PBEsol + Boltzmann transport with a constant relaxation time gives tetragonal Sr4In2N (I4_1/amd, No. 141) (geometry optimized at the r²SCAN level) (remark: the same calculation in r2SCAN missed its lab check on Hall coefficients for a constant mean free path; so anisotropic that a polycrystal's value can lie far from the mean) an ordinary R_H at 295 K (H ∥ a, low-field limit, negative if electron-like) of 26.3 ×10⁻¹⁰ m³/C, an ordinary part of the weak-field Hall coefficient at 295 K for H//c (R_H < 0 if electron-like) of 8.11 ×10⁻¹⁰ m³/C and an ordinary Hall coefficient R_0 in the weak-field limit at 295 K, averaged over directions (negative for electron-like carriers) of 20.3 ×10⁻¹⁰ m³/C.

PBEsol + Boltzmann transport with a constant relaxation time predicts that cubic La3GaBr3 (Pm-3m, No. 221) (geometry optimized at the r²SCAN level) (remark: the same calculation in r2SCAN missed its lab check on Hall coefficients for a constant mean free path; without dispersion, so weakly bound layers or chains may lie too far apart) has a low-field ordinary Hall constant at 295 K (positive if hole-like) of -1.37 ×10⁻¹⁰ m³/C.

LAK + Boltzmann transport with a constant mean free path predicts that rhombohedral YNi12B6 (R-3m, No. 166) (geometry optimized at the r²SCAN level) (remark: the same calculation in r2SCAN missed its lab check) has an ordinary R_H at 295 K (H ∥ a, low-field limit, negative if electron-like) of -1.11 ×10⁻¹⁰ m³/C, an ordinary part of the weak-field Hall coefficient at 295 K for H//c (R_H < 0 if electron-like) of 1.41 ×10⁻¹⁰ m³/C and an ordinary Hall coefficient R_0 in the weak-field limit at 295 K, averaged over directions (negative for electron-like carriers) of -0.271 ×10⁻¹⁰ m³/C.

r2SCAN + Boltzmann transport with a constant relaxation time gives AlB2-type LuB2 (P6/mmm) (r2SCAN structure) (remark: this method missed its lab check on Hall coefficients for a constant mean free path) an ordinary R_H at 295 K (H ∥ a, low-field limit, negative if electron-like) of 0.821 ×10⁻¹⁰ m³/C, an ordinary part of the weak-field Hall coefficient at 295 K for H//c (R_H < 0 if electron-like) of 0.012 ×10⁻¹⁰ m³/C and an ordinary Hall coefficient R_0 in the weak-field limit at 295 K, averaged over directions (negative for electron-like carriers) of 0.551 ×10⁻¹⁰ m³/C.

PBEsol + Boltzmann transport with electron-phonon scattering gives AlB2-type BaGa2 (remark: the same calculation in r2SCAN missed its lab check on Hall coefficients for a constant mean free path; so anisotropic that a polycrystal's value can lie far from the mean; the functionals disagree on the Hall coefficient's sign) an ordinary R_H at 295 K (H ∥ a, low-field limit, negative if electron-like) of -13.6 ×10⁻¹⁰ m³/C, an ordinary part of the weak-field Hall coefficient at 295 K for H//c (R_H < 0 if electron-like) of 29.9 ×10⁻¹⁰ m³/C and an ordinary Hall coefficient R_0 in the weak-field limit at 295 K, averaged over directions (negative for electron-like carriers) of 0.920 ×10⁻¹⁰ m³/C.

r2SCAN + Boltzmann transport with a constant mean free path predicts that B2 PdAl (Pm-3m) (r2SCAN structure) (remark: this method missed its lab check) has a low-field ordinary Hall constant at 295 K (positive if hole-like) of 0.660 ×10⁻¹⁰ m³/C.

LAK + Boltzmann transport with a constant mean free path predicts that tetragonal Zr2Ag (I4/mmm, No. 139) (geometry optimized at the r²SCAN level) (remark: the same calculation in r2SCAN missed its lab check; the mean Hall coefficient's sign depends on the scattering that is assumed) has an ordinary R_H at 295 K (H ∥ a, low-field limit, negative if electron-like) of 1.71 ×10⁻¹⁰ m³/C, an ordinary part of the weak-field Hall coefficient at 295 K for H//c (R_H < 0 if electron-like) of -1.09 ×10⁻¹⁰ m³/C and an ordinary Hall coefficient R_0 in the weak-field limit at 295 K, averaged over directions (negative for electron-like carriers) of 0.778 ×10⁻¹⁰ m³/C.

LAK + Boltzmann transport with a constant mean free path gives orthorhombic TiRhSi (Pnma, No. 62) (after r2SCAN structural relaxation, unit cell with b < a < c) (remark: the same calculation in r2SCAN missed its lab check; a component's sign depends on the scattering that is assumed) an ordinary R_H at 295 K (H ∥ a, low-field limit, negative if electron-like) of -0.950 ×10⁻¹⁰ m³/C, a low-field Hall coefficient R_0 for H ∥ b at T = 295 K of 2.20 ×10⁻¹⁰ m³/C, an ordinary part of the weak-field Hall coefficient at 295 K for H//c (R_H < 0 if electron-like) of 0.971 ×10⁻¹⁰ m³/C and an ordinary Hall coefficient R_0 in the weak-field limit at 295 K, averaged over directions (negative for electron-like carriers) of 0.741 ×10⁻¹⁰ m³/C.

HSE06 + Boltzmann transport with a constant mean free path gives tetragonal CaZn11 (I4_1/amd, No. 141) (geometry optimized at the r²SCAN level) (remark: the same calculation in r2SCAN missed its lab check; the mean Hall coefficient's sign depends on the scattering that is assumed) an ordinary R_H at 295 K (H ∥ a, low-field limit, negative if electron-like) of 2.79 ×10⁻¹⁰ m³/C, an ordinary part of the weak-field Hall coefficient at 295 K for H//c (R_H < 0 if electron-like) of 2.82 ×10⁻¹⁰ m³/C and an ordinary Hall coefficient R_0 in the weak-field limit at 295 K, averaged over directions (negative for electron-like carriers) of 2.80 ×10⁻¹⁰ m³/C.

LAK + Boltzmann transport with a constant relaxation time predicts that Li2CuSn (F-43m) (r2SCAN structure) (remark: the same calculation in r2SCAN missed its lab check on Hall coefficients for a constant mean free path) has a low-field ordinary Hall constant at 295 K (positive if hole-like) of 1.79 ×10⁻¹⁰ m³/C.

r2SCAN with spin–orbit coupling + Boltzmann transport with a constant mean free path gives D019 MoRh3 (P63/mmc) (r2SCAN structure) (remark: the same calculation in r2SCAN missed its lab check) an ordinary R_H at 295 K (H ∥ a, low-field limit, negative if electron-like) of 0.297 ×10⁻¹⁰ m³/C, an ordinary part of the weak-field Hall coefficient at 295 K for H//c (R_H < 0 if electron-like) of 2.16 ×10⁻¹⁰ m³/C and an ordinary Hall coefficient R_0 in the weak-field limit at 295 K, averaged over directions (negative for electron-like carriers) of 0.919 ×10⁻¹⁰ m³/C.

r2SCAN with spin–orbit coupling + Boltzmann transport with a constant relaxation time predicts that orthorhombic Y2Pt (Pnma, No. 62) (after r2SCAN structural relaxation, unit cell with b < a < c) (remark: the same calculation in r2SCAN missed its lab check on Hall coefficients for a constant mean free path; so anisotropic that a polycrystal's value can lie far from the mean) has an ordinary R_H at 295 K (H ∥ a, low-field limit, negative if electron-like) of 0.397 ×10⁻¹⁰ m³/C, a low-field Hall coefficient R_0 for H ∥ b at T = 295 K of -3.69 ×10⁻¹⁰ m³/C, an ordinary part of the weak-field Hall coefficient at 295 K for H//c (R_H < 0 if electron-like) of 1.01 ×10⁻¹⁰ m³/C and an ordinary Hall coefficient R_0 in the weak-field limit at 295 K, averaged over directions (negative for electron-like carriers) of -0.759 ×10⁻¹⁰ m³/C.

PBEsol + Boltzmann transport with a constant mean free path predicts that orthorhombic MgGa2 (Pbam, No. 55) (r²SCAN geometry, c < a < b setting) (remark: the same calculation in r2SCAN missed its lab check; so anisotropic that a polycrystal's value can lie far from the mean) has an ordinary R_H at 295 K (H ∥ a, low-field limit, negative if electron-like) of 1.37 ×10⁻¹⁰ m³/C, a low-field Hall coefficient R_0 for H ∥ b at T = 295 K of -1.21 ×10⁻¹⁰ m³/C, an ordinary part of the weak-field Hall coefficient at 295 K for H//c (R_H < 0 if electron-like) of 8.21 ×10⁻¹⁰ m³/C and an ordinary Hall coefficient R_0 in the weak-field limit at 295 K, averaged over directions (negative for electron-like carriers) of 2.79 ×10⁻¹⁰ m³/C.

HSE06 + Boltzmann transport with a constant relaxation time predicts that Fe2P-type Pt2Ge (geometry optimized at the r²SCAN level) (remark: the same calculation in r2SCAN missed its lab check on Hall coefficients for a constant mean free path; the mean Hall coefficient's sign depends on the scattering that is assumed) has an ordinary R_H at 295 K (H ∥ a, low-field limit, negative if electron-like) of 2.51 ×10⁻¹⁰ m³/C, an ordinary part of the weak-field Hall coefficient at 295 K for H//c (R_H < 0 if electron-like) of -7.36 ×10⁻¹⁰ m³/C and an ordinary Hall coefficient R_0 in the weak-field limit at 295 K, averaged over directions (negative for electron-like carriers) of -0.778 ×10⁻¹⁰ m³/C.

PBEsol + Boltzmann transport with a constant relaxation time predicts that monoclinic SrHg2Sn2 (C2/m, No. 12) (structure optimized with r2SCAN, axes chosen so that a > c > b) (remark: the same calculation in r2SCAN missed its lab check on Hall coefficients for a constant mean free path; a component's sign depends on the scattering that is assumed) has an ordinary Hall coefficient R_0 in the weak-field limit at 295 K, averaged over directions (negative for electron-like carriers) of -7.12 ×10⁻¹⁰ m³/C.

PBEsol + Boltzmann transport with a constant mean free path gives C16 Zr2Rh (geometry optimized at the r²SCAN level) (remark: the same calculation in r2SCAN missed its lab check; the lattice has imaginary phonons at 295 K in one or more functionals) an ordinary R_H at 295 K (H ∥ a, low-field limit, negative if electron-like) of 1.49 ×10⁻¹⁰ m³/C, an ordinary part of the weak-field Hall coefficient at 295 K for H//c (R_H < 0 if electron-like) of -2.05 ×10⁻¹⁰ m³/C and an ordinary Hall coefficient R_0 in the weak-field limit at 295 K, averaged over directions (negative for electron-like carriers) of 0.308 ×10⁻¹⁰ m³/C.